First-principles data

r2SCAN gives an O atom (neighbours Ga at 1.94 Å (which has 4 O), Ga at 1.98 Å (4 O), Zn at 2.03 Å (4 O), In at 2.32 Å (4 O); 3.52 Å from the defect) at an O vacancy holding one H (charge 0; as H on metal; the missing O was bonded to 1 In and 2 Ga; nearest metals Ga at 1.7 Å, In at 2.3 Å, Ga at 2.5 Å, Ga at 3.5 Å and Zn at 3.6 Å) in a-InGaZnO4 (low density, 5.53 g/cc) (remark: not checked against measurements; a learned potential made the glass; it may ionize in a larger cell; this form is never the stable one in HSE06) a ¹⁷O isotropic hyperfine coupling constant of -105 MHz, a principal ¹⁷O HFCC (smallest in magnitude) of -93.0 MHz, a principal ¹⁷O HFCC (middle in magnitude) of -94.0 MHz and a ¹⁷O hyperfine principal value (largest in magnitude) of -128 MHz.